Q: What does LAK on r²SCAN geometries give for an O atom (bonded to 4 Zn; 3.86 Å from the defect) at an O vacancy (charge 0; the missing O was bonded to 1 In, 1 Ga and 2 Zn; nearest metals Ga at 1.4 Å, Zn at 1.6 Å, Zn at 1.7 Å, In at 2.7 Å and Zn at 3.3 Å) in amorphous phase of In-Ga-Zn-O with 5:1:6 cation stoichiometry (remark: such values missed their lab check; a learned potential made the glass; the sign means little, as η is near 1)?
A: The ¹⁷O C_Q is 1.51 MHz.

Q: What does DFT (r2SCAN) give for an O atom (bonded to 2 In and 1 Ga at 1.83 to 2.26 Å) in amorphous In-Ga mixed oxide with a molar In-to-Ga ratio of 1:2 (non-defective cell, melt-quench realization 5) (remark: such values missed their lab check; a learned potential made the glass)?
A: The ¹⁷O C_Q is 5.37 MHz and the EFG tensor asymmetry is 0.23.

Task: estimate the HSE06 on r²SCAN geometries result for an O atom (bonded to 3 Ga; 2.66 Å from the defect) at an O vacancy holding two H (charge +2; as one H on metal and a hydroxyl; the missing O was bonded to 2 In and 2 Ga; nearest metals Ga at 1.8 Å, Ga at 1.9 Å, In at 2.7 Å, In at 3.2 Å and Ga at 3.5 Å) in amorphous In-Ga oxide (In:Ga = 2:1) (remark: such values missed their lab check; a learned potential made the glass; includes a lasting rearrangement of the glass).
Answer: ¹⁷O C_Q 5.57 MHz

Task: estimate the DFT (r2SCAN) result for an O atom (bonded to 3 In and 1 Zn at 2.04 to 2.28 Å) in amorphous In-Zn oxide (In:Zn = 5:1) (defect-free, quenched sample 7) (remark: such values missed their lab check; a learned potential made the glass; the sign means little, as η is near 1).
Answer: ¹⁷O C_Q -3.36 MHz and EFG tensor asymmetry 0.91

Task: estimate the HSE06 on r²SCAN geometries result for an O atom (bonded to 2 Ga and 1 Zn; 3.45 Å from the defect) at an O vacancy (charge +2; the missing O was bonded to 1 In and 3 Zn; nearest metals Zn at 2.2 Å, Zn at 2.2 Å, Zn at 2.3 Å, In at 2.4 Å and Zn at 3.0 Å) in amorphous phase of In-Ga-Zn-O with 1:3:6 cation stoichiometry (remark: such values missed their lab check; a learned potential made the glass; includes a lasting rearrangement of the glass; the sign means little, as η is near 1).
Answer: ¹⁷O C_Q 5.55 MHz

Task: estimate the HSE06 on r²SCAN geometries result for an O atom (bonded to 2 Ga at 1.77 to 1.79 Å) in amorphous In-Ga mixed oxide with a molar In-to-Ga ratio of 1:5 (non-defective cell, melt-quench realization 6) (remark: such values missed their lab check; a learned potential made the glass).
Answer: ¹⁷O C_Q -4.71 MHz

Task: estimate the LAK on r²SCAN geometries result for an O atom (bonded to 3 Ga; 2.89 Å from the defect) at an O vacancy (charge 0; the missing O was bonded to 3 Ga; nearest metals Ga at 1.5 Å, Ga at 1.6 Å, Ga at 2.1 Å, Ga at 3.6 Å and Ga at 3.7 Å) in amorphous Ga-Zn oxide (Ga:Zn = 5:1) (remark: such values missed their lab check; a learned potential made the glass).
Answer: ¹⁷O C_Q 4.77 MHz

Q: What does HSE06 on r²SCAN geometries give for an O atom (bonded to 3 In and 1 Zn; to 3 In without the defect; 2.37 Å from the defect) at an O vacancy holding one H (charge +1; as H on metal; the missing O was bonded to 2 In and 1 Zn; nearest metals Zn at 1.8 Å, In at 2.1 Å, In at 2.6 Å, In at 3.7 Å and Zn at 3.8 Å) in amorphous In-Zn mixed oxide with a molar In-to-Zn ratio of 2:1 (remark: such values missed their lab check; a learned potential made the glass; includes a lasting rearrangement of the glass; the sign means little, as η is near 1)?
A: The ¹⁷O C_Q is -4.29 MHz.

Task: estimate the DFT (r2SCAN) result for an O atom (bonded to 2 In and 2 Zn at 1.97 to 2.34 Å) in amorphous In-Zn mixed oxide with a molar In-to-Zn ratio of 1:2 (non-defective cell, melt-quench realization 7) (remark: such values missed their lab check; a learned potential made the glass; the sign means little, as η is near 1).
Answer: ¹⁷O C_Q 2.13 MHz and EFG tensor asymmetry 0.95

Task: estimate the LAK on r²SCAN geometries result for an O atom (bonded to 1 In and 2 Ga; 3.35 Å from the defect) at an O vacancy holding one H (charge +1; as H on metal; the missing O was bonded to 3 Ga; nearest metals Ga at 1.7 Å, Ga at 1.9 Å, Ga at 2.4 Å, Ga at 3.6 Å and Ga at 3.8 Å) in amorphous phase of In-Ga-Zn-O with 1:4:1 cation stoichiometry (remark: such values missed their lab check; a learned potential made the glass).
Answer: ¹⁷O C_Q 4.19 MHz

Task: estimate the DFT (r2SCAN) result for an O atom (bonded to 4 Zn at 1.93 to 2.11 Å) in amorphous Ga-Zn oxide (Ga:Zn = 1:5) (defect-free, quenched sample 4) (remark: such values missed their lab check; a learned potential made the glass).
Answer: ¹⁷O C_Q -2.38 MHz and EFG tensor asymmetry 0.81

Q: What does HSE06 on r²SCAN geometries give for an O atom (bonded to 1 In and 2 Ga; to 2 In and 2 Ga without the defect; 2.67 Å from the defect) at interstitial H (charge +1; as a hydroxyl; nearest metals Ga at 2.5 Å, In at 2.6 Å, Zn at 2.7 Å, In at 2.8 Å and Ga at 2.8 Å) in amorphous phase of In-Ga-Zn-O with 2:3:1 cation stoichiometry (remark: such values missed their lab check; a learned potential made the glass)?
A: The ¹⁷O C_Q is 5.25 MHz.

Task: estimate the HSE06 on r²SCAN geometries result for an O atom (bonded to 1 In, 1 Ga and 2 Zn at 1.88 to 2.38 Å) in amorphous phase of In-Ga-Zn-O with 3:2:1 cation stoichiometry (non-defective cell, melt-quench realization 6) (remark: such values missed their lab check; a learned potential made the glass).
Answer: ¹⁷O C_Q -3.24 MHz

Task: estimate the LAK on r²SCAN geometries result for an O atom (bonded to 2 In and 1 Ga; 3.82 Å from the defect) at interstitial H (charge -1; as a hydroxyl; nearest metals Ga at 2.4 Å, In at 2.7 Å, In at 2.8 Å, Ga at 3.0 Å and Ga at 3.1 Å) in amorphous In-Ga mixed oxide with a molar In-to-Ga ratio of 1:1 (remark: such values missed their lab check; a learned potential made the glass; it may ionize in a larger cell; metals trap two of the electrons, and in HSE06 such forms are almost never as stable as charge +1).
Answer: ¹⁷O C_Q 4.43 MHz

Q: What does DFT (r2SCAN) give for an O atom (bonded to 2 In, 1 Ga and 1 Zn; 3.09 Å from the defect) at interstitial H (charge -1; as a hydroxyl; nearest metals Zn at 2.4 Å, In at 2.5 Å, Zn at 2.6 Å, Zn at 3.0 Å and In at 3.0 Å) in amorphous phase of In-Ga-Zn-O with 2:1:2 cation stoichiometry (remark: such values missed their lab check; a learned potential made the glass; it may ionize in a larger cell; metals trap two of the electrons, and in HSE06 such forms are almost never as stable as charge +1; includes a lasting rearrangement of the glass)?
A: The ¹⁷O C_Q is 3.55 MHz and the EFG tensor asymmetry is 0.81.

Q: What does LAK on r²SCAN geometries give for an O atom (bonded to 1 In, 1 Ga and 1 Zn; 3.66 Å from the defect) at an O vacancy with one H 2.4 Å away (charge -1; as H on metal; the missing O was bonded to 2 Ga and 1 Zn; the metals nearest to the vacant site are Zn at 1.4 Å, Ga at 1.4 Å, Ga at 2.0 Å, Zn at 3.4 Å and Zn at 3.7 Å) in a-InGaZnO4 model prepared by cooling at 3 K/ps (remark: such values missed their lab check; a learned potential made the glass; it may ionize in a larger cell; metals trap two of the electrons, and in HSE06 such forms are almost never as stable as charge +1)?
A: The ¹⁷O C_Q is 4.17 MHz.

Q: What does LAK on r²SCAN geometries give for an O atom (bonded to 4 Zn; 2.49 Å from the defect) at an O vacancy holding two H (charge 0; as two H on metals; the missing O was bonded to 4 Zn; nearest metals Zn at 1.9 Å, Zn at 1.9 Å, Zn at 2.3 Å, Zn at 2.4 Å and Zn at 3.1 Å) in amorphous In-Zn mixed oxide with a molar In-to-Zn ratio of 1:5 (remark: such values missed their lab check; a learned potential made the glass)?
A: The ¹⁷O C_Q is 2.82 MHz.

Q: What does LAK on r²SCAN geometries give for an O atom (bonded to 1 In and 3 Zn; 2.46 Å from the defect) at an O vacancy holding two H (charge 0; as two H on metals; the missing O was bonded to 3 In and 1 Zn; nearest metals Zn at 1.9 Å, In at 2.1 Å, In at 2.2 Å, In at 2.8 Å and In at 3.0 Å) in amorphous In-Zn mixed oxide with a molar In-to-Zn ratio of 1:1 (remark: such values missed their lab check; a learned potential made the glass)?
A: The ¹⁷O C_Q is 2.17 MHz.

Task: estimate the DFT (r2SCAN) result for an O atom (bonded to 3 In and 1 Ga; 3.89 Å from the defect) at interstitial H (charge +1; as a hydroxyl; nearest metals In at 2.5 Å, In at 2.7 Å, In at 2.9 Å, In at 3.0 Å and In at 3.1 Å) in amorphous In-Ga mixed oxide with a molar In-to-Ga ratio of 3:1 (remark: such values missed their lab check; a learned potential made the glass).
Answer: ¹⁷O C_Q 4.73 MHz and EFG tensor asymmetry 0.10

Task: estimate the LAK on r²SCAN geometries result for an O atom (bonded to 2 Ga and 1 Zn; 3.67 Å from the defect) at an O vacancy with one H 3.9 Å away (charge -1; as H on metal; the missing O was bonded to 1 In, 2 Ga and 1 Zn; the metals nearest to the vacant site are Ga at 1.8 Å, In at 2.0 Å, In at 2.2 Å, Zn at 2.5 Å and In at 3.2 Å) in amorphous In-Ga-Zn oxide (In:Ga:Zn = 1:2:1) (remark: such values missed their lab check; a learned potential made the glass; the structure isn't a minimum in HSE06; metals trap two of the electrons, and in HSE06 such forms are almost never as stable as charge +1).
Answer: ¹⁷O C_Q 4.44 MHz

Q: What does LAK on r²SCAN geometries give for an O atom (bonded to 2 In and 1 Zn; to 2 In and 2 Zn without the defect; 2.89 Å from the defect) at an O vacancy holding two H (charge 0; as two H on metals; the missing O was bonded to 2 In and 2 Zn; nearest metals In at 2.1 Å, Zn at 2.3 Å, In at 2.4 Å, Zn at 2.6 Å and Zn at 3.7 Å) in amorphous phase of In-Ga-Zn-O with 5:1:3 cation stoichiometry (remark: such values missed their lab check; a learned potential made the glass)?
A: The ¹⁷O C_Q is 4.36 MHz.

Task: estimate the LAK on r²SCAN geometries result for an O atom (bonded to 1 In, 1 Ga and 2 Zn; 2.98 Å from the defect) at an O vacancy holding one H (charge +1; as H on metal; the missing O was bonded to 2 Ga and 2 Zn; nearest metals Ga at 1.8 Å, Ga at 1.9 Å, Zn at 2.5 Å, Zn at 2.7 Å and Zn at 3.3 Å) in amorphous In-Ga-Zn oxide (In:Ga:Zn = 1:1:4) (remark: such values missed their lab check; a learned potential made the glass; includes a lasting rearrangement of the glass).
Answer: ¹⁷O C_Q 3.25 MHz

Q: What does HSE06 on r²SCAN geometries give for an O atom (bonded to 2 Ga; to 3 Ga without the defect; 1.68 Å from the defect) at an O vacancy (charge +2; the missing O was bonded to 3 Ga; nearest metals Ga at 1.6 Å, Ga at 2.0 Å, Ga at 2.1 Å, Ga at 3.6 Å and Ga at 3.6 Å) in amorphous Ga2O3 (remark: such values missed their lab check; a learned potential made the glass; includes a lasting rearrangement of the glass; the sign means little, as η is near 1)?
A: The ¹⁷O C_Q is 5.38 MHz.

Q: What does DFT (r2SCAN) give for an O atom (bonded to 2 In and 2 Zn at 2.01 to 2.19 Å) in amorphous phase of In-Ga-Zn-O with 10:1:1 cation stoichiometry (non-defective cell, melt-quench realization 5) (remark: such values missed their lab check; a learned potential made the glass)?
A: The ¹⁷O C_Q is -3.29 MHz and the EFG tensor asymmetry is 0.89.